compound & symmetry & functional & result \\
\hline
SnSbF & P-6m2 & DFT (LDA) & mean density of states in a window of roughly ±0.2 eV centred on EF 0.472 states/eV per atom \\
ordered Cs0.5Rb0.5Fe2As2 & Cmmm & PET-OMat-S (machine-learned potential) & lowest optical phonon frequency at Γ (imaginary shown as negative) 64.64 cm-1 \\